pristine Ge(100) in the p(2×2) buckled-dimer reconstruction after an uptake of 6.3 HCl nm⁻², recoil ejection of GeHCl2 from the surface, individual trajectory after a 3.146 eV surface-normal kick toward the vacuum on GeHCl2 as a whole, linked to the slab by 1 Ge–Ge bond, its Ge located 1.80 Å below the uppermost atom, 1.28 nm² cell at 0 K; r2SCAN molecular dynamics; normal component of the GeHCl2 kinetic energy after 27.19 fs: 2.63 eV; normal component of the GeHCl2 kinetic energy after 55.79 fs: 1.86 eV; normal component of the GeHCl2 kinetic energy after 90.99 fs: 1.12 eV; normal component of the GeHCl2 kinetic energy after 139.39 fs: 0.48 eV; normal component of the GeHCl2 kinetic energy after 229.59 fs: 0.11 eV